DD-PBE0 on HSE06 geometries run on AlN, substitutional Zn on the Al site (Zn_Al), charge +1, spin 1, about Cs symmetry, nucleus: Al with 4 N at 1.87 to 1.90 Å, 1.9 Å from the atom with the most spin, mean of 2 alike (remark: the isotropic part lacks core polarization) finished: isotropic component of the aluminum-27 hyperfine interaction = -12.5 MHz, ²⁷Al dipolar hyperfine coupling b (A_∥ = a_iso + 2b) = 0.61 MHz